Computed values

According to r2SCAN+rVV10, the (10-11) surface of Ba2BiNbO6 in R-3 has a surface energy of 0.84 J/m2. According to r2SCAN meta-GGA, the (001) face of orthorhombic Th-Tc-Al compound ThTc₂Al₁₀ in Cmcm has a surface energy of 1.50 J/m2. According to r2SCAN meta-GGA, the (20-1) surface of Mo3MnB4 in Pm has a surface energy of 2.98 J/m2. According to r2SCAN meta-GGA, the (201̄) face of monoclinic Zn₃Al₂Te₆ (zinc aluminum telluride) in C2 has a surface energy of 0.32 J/m2. According to r2SCAN meta-GGA, the (111) face of cubic Sc-Ni-Ga compound Sc₄Ni₃Ga in Im3̄m (spin polarization neglected) has a surface energy of 1.57 J/m2. At the r2SCAN meta-GGA level, the (311) surface of Y4PdZn in F-43m shows a surface energy of 1.14 J/m2. According to r2SCAN meta-GGA, the (001) face of tetragonal Pr-Ni-Sn compound PrNi₂Sn₂ in I4/mmm (spin polarization neglected) has a surface energy of 1.08 J/m2. At the r2SCAN meta-GGA level, the (101) face of tetragonal Li-Zr-In compound LiZrIn₆ in P4/mmm shows a surface energy of 0.68 J/m2.